When an a-BDyO3/GaN stack is calculated with DFT (r2SCAN) (remark: a learned potential made the glass), the insulator density is 5.754 g/cm³ and the insulator's optical permittivity is 3.087.

When an a-Si0.6Hf0.4O1.71N0.19/Si3Ge stack is calculated with DFT (r2SCAN) (remark: a learned potential made the glass; this method failed its lab check), the insulator density is 4.622 g/cm³ and the insulator's optical permittivity is 2.876.

When an a-Zr0.8La0.2O1.9/4H-SiC stack is calculated with DFT (r2SCAN) (remark: a learned potential made the glass), the insulator density is 5.464 g/cm³ and the insulator's optical permittivity is 4.407.

When an a-Mg0.7Hf0.3O1.3/4H-SiC stack is calculated with DFT (r2SCAN) (remark: a learned potential made the glass), the insulator density is 5.459 g/cm³ and the insulator's optical permittivity is 3.300.